Simulation summary

* CsCl-type RhIn, Pb_{Rh}, 1 in every 16 substituted: PBEsol substitution energy E_sub 3.30 eV
* La4 Pt1 S2 Se1 [P2/m, monoclinic], Te_{Se}, 1 in every 4 substituted: PBEsol substitution energy E_sub 1.15 eV
* Pd3Te4 [C2/m], Br substituting for Te (4-fold site), 1 in 16: MACE-MPA-0 (machine-learned potential) substitution energy E_sub 0.04 eV
* B11 TiAu [P4/nmm], Hf substituting for Au, 1 in 16: HSE06 substitution energy E_sub 1.81 eV